1. InKS(0 0 1) surface (Cmcm, #63), 12.0-Å-thick slab: HISS (remark: doubtful: it includes the strain energy of another functional's geometry) surface energy 0.2 J/m²
2. Y2TeS (R3m), (11-20) surface, 5.9 Å film: PBEsol surface energy 1.1 J/m²
3. Ga2Ba3(1 1 0) surface (C2/c, #15), 12.3-Å-thick slab: HSE06 (remark: doubtful: it includes the strain energy of another functional's geometry) surface energy 0.4 J/m²
4. NiPt2Co(1 1 0) surface (Pmm2, #25), 8.6-Å-thick slab: EAM (force field) surface energy 2.3 J/m²
5. BiAlS2(0 1 0) surface (P2/c, #13), 10.5-Å-thick slab: PET-OMat-S (machine-learned potential) surface energy 0.4 J/m²
6. MoNi2Si2 (P4/mbm), (100) surface, 16.8 Å film: r2SCAN surface energy 2.4 J/m²
7. SrTiO3 (P21/m), (010) surface, 3.8 Å film: HSE06 surface energy 0.7 J/m²
8. CrB-type YGe(1 0 0) surface (Cmcm, #63), 4.2-Å-thick slab: PBEsol surface energy 1.6 J/m²
9. PdMnP(1 0 0) surface (P4/nmm, #129), 9.1-Å-thick slab: HSE12s (remark: doubtful: it includes the strain energy of another functional's geometry) surface energy -0.2 J/m²
10. Bi2Ti(0 1 0) surface (Fddd, #70), 5.1-Å-thick slab: r2SCAN surface energy 0.7 J/m²
11. CuMgNaF6(11-20) surface (P312, #149), 10.3-Å-thick slab: HSE06 (remark: doubtful: the run may have ended in a false, metastable or unconverged electronic or spin state) surface energy 0.7 J/m²
12. ZnCaAs(0 1 0) surface (C2/m, #12), 10.5-Å-thick slab: PBEsol surface energy 0.7 J/m²
13. Mg2SSe(1 0 0) surface (Pmmn, #59), 5.6-Å-thick slab: PET-OMAD-S (machine-learned potential) surface energy 1.0 J/m²
14. Ag2CaLi2P2(10-11) surface (R-3m, #166), 7.3-Å-thick slab: HSE06 (remark: doubtful: it includes the strain energy of another functional's geometry) surface energy 0.8 J/m²
15. Pt2Nb3Ta3(10-10) surface (R32, #155), 4.2-Å-thick slab: r2SCAN surface energy 2.7 J/m²
16. β-zirconium monosilicide(1 0 0) surface (Cmcm, #63), 11.2-Å-thick slab: PBEsol surface energy 2.6 J/m²
17. Ba3SiCl2(1 0 0) surface (Immm, #71), 4.7-Å-thick slab: PBEsol surface energy 0.5 J/m²
18. Ag3Te2(0 0 1) surface (P-42_1m, #113), 5.1-Å-thick slab: MS-B86bl (remark: doubtful: it includes the strain energy of another functional's geometry) surface energy 0.2 J/m²
19. CuZrGe(0 0 1) surface (Pnma, #62), 7.3-Å-thick slab: HISS (remark: doubtful: it includes the strain energy of another functional's geometry) surface energy 2.3 J/m²
20. ZrTiPd2 (P4/mmm), (110) surface, 6.5 Å film: r2SCAN surface energy 1.6 J/m²
21. Ni2Pt3Co3(1 0 0) surface (Immm, #71), 5.4-Å-thick slab: PET-OMat-S (machine-learned potential) surface energy 2.3 J/m²
22. SnAu3Ag(0 1 0) surface (C2/c, #15), 14.8-Å-thick slab: PBEsol surface energy 1.1 J/m²
23. AgCa5(1 1 0) surface (P4/mmm, #123), 5.3-Å-thick slab: PBEsol surface energy 0.5 J/m²
24. TiHfN2(11-20) surface (R-3m, #166), 9.3-Å-thick slab: PET-OMAD-S (machine-learned potential) surface energy 2.8 J/m²